monoclinic ZrO₂, pair made of scandium at the zirconium position and a hydrogen interstitial, charge +1, spin 1/2, about C1 symmetry, nucleus: Zr with 7 O at 2.02 to 2.29 Å, 2.18 Å from the atom with the most spin by PBEsol on HSE06 geometries (remark: a lower, rearranged state exists) => quadrupole coupling eQVzz/h of ⁹¹Zr 20.7 MHz, net spin on the atom (in its Voronoi cell) -0.011 electrons
ordered Hf₀.₅Zr₀.₅O₂ (Pc, #7), pair made of carbon at the oxygen position and silicon at the hafnium position, polar orthorhombic phase, Hf and Zr in alternate (001) planes, charge +1, spin 1/2, on the O site with 2 Hf and 1 Zr at a mean 2.11 Å, about C1 symmetry, nucleus: Zr with 7 O at 2.09 to 2.26 Å, 3.12 Å from the atom with the most spin by r2SCAN on HSE06 geometries => quadrupole coupling eQVzz/h of ⁹¹Zr -37.9 MHz, net spin on the atom (in its Voronoi cell) 0.011 electrons